Computed values

The (100) surface of Nb3Ga2 [P4/mbm] (10.4 Å film) was studied in PBE, where its average distance from each atom to its closest neighbor equals 2.629 Å, its film thickness t from the outermost nuclear positions equals 9.259 Å and its smallest interatomic separation equals 2.542 Å.

Within PBE, the beta-InGaO3 (001) surface (17.9 Å film) is found to have an average distance from each atom to its closest neighbor of 1.918 Å, a film thickness t from the outermost nuclear positions of 16.87 Å and a smallest interatomic separation of 1.834 Å.

The (010) surface of Al4P2AsSb [Cm] (10.1 Å film) was studied in PBE, where its average distance from each atom to its closest neighbor equals 2.412 Å, its film thickness t from the outermost nuclear positions equals 9.187 Å and its smallest interatomic separation equals 2.329 Å.

Within PBE, the IrPd (110) surface [P4/mmm] (7.8 Å film) is found to have an average distance from each atom to its closest neighbor of 2.665 Å, a film thickness t from the outermost nuclear positions of 5.936 Å and a smallest interatomic separation of 2.615 Å.